Hf2BBi2 (space group R-3m)
functional: r²SCAN
net moment: 0.00 μB/atom

CuAu-I ordered In0.5Ga0.5As
functional: r2SCAN+rVV10
net moment: 0.00 μB/atom

monoclinic AlV2O4 (space group P2/m, no. 10)
functional: r²SCAN
remark: the magnetic order is undecided
net moment: 0.00 μB/atom

hexagonal YRh3Sn2 (space group P6/mmm, no. 191)
functional: r²SCAN
net moment: 0.00 μB/atom

orthorhombic Cs3BiS4 (space group Pnma, no. 62)
functional: r²SCAN
net moment: 0.00 μB/atom

ZnAl4As4Se (space group R3m)
functional: r²SCAN
net moment: 0.00 μB/atom

tetragonal MnCo10Ga4Al5 (space group I4/m, no. 87)
functional: r²SCAN
remark: the magnetic order is undecided
net moment: 0.29 μB/atom

orthorhombic LaOS (space group Cmce, no. 64)
functional: r²SCAN
net moment: 0.00 μB/atom

ScNiAl2 (space group Cmcm)
functional: r²SCAN
net moment: 0.00 μB/atom

SrSn2As2 (space group R-3m)
functional: r²SCAN
net moment: 0.00 μB/atom

trigonal BeCo2Al6O12 (space group P-3m1, no. 164)
functional: r2SCAN+U
net moment: 0.00 μB/atom

trigonal MgPd2In2 (space group P-3m1, no. 164)
functional: r²SCAN
net moment: 0.00 μB/atom

monoclinic ordered Pt2Ga0.5Al0.5Ge (space group Pm, no. 6)
functional: r²SCAN
net moment: 0.00 μB/atom

tetragonal RbBa3Hf3O8ClF2 (space group P4/nmm, no. 129)
functional: r²SCAN
net moment: 0.00 μB/atom

hexagonal ordered In0.25Al0.75P (space group P63mc, no. 186)
functional: r²SCAN
net moment: 0.00 μB/atom

monoclinic LiCuSi2B12 (space group Pc, no. 7)
functional: r²SCAN
net moment: 0.00 μB/atom

trigonal KSi18As6 (space group P-31m, no. 162)
functional: r²SCAN
net moment: 0.00 μB/atom

Sr2SbAs3O12 (space group P63/mcm)
functional: HSE
net moment: 0.00 μB/atom

orthorhombic LiInO2 (space group Pmm2, no. 25)
functional: r²SCAN
net moment: 0.00 μB/atom

orthorhombic BaZn2AsN (space group Cmcm, no. 63)
functional: r²SCAN
net moment: 0.00 μB/atom

Sc4CoNi4Si (space group P4/m)
functional: r²SCAN
net moment: 0.07 μB/atom

hexagonal CaNiO3 (space group P6322, no. 182)
functional: r2SCAN+U
net moment: 0.00 μB/atom

ScInI6 (space group Pnnm)
functional: r²SCAN
net moment: 0.00 μB/atom

orthorhombic SrZn15S16 (space group Pmn21, no. 31)
functional: r2SCANh
net moment: 0.00 μB/atom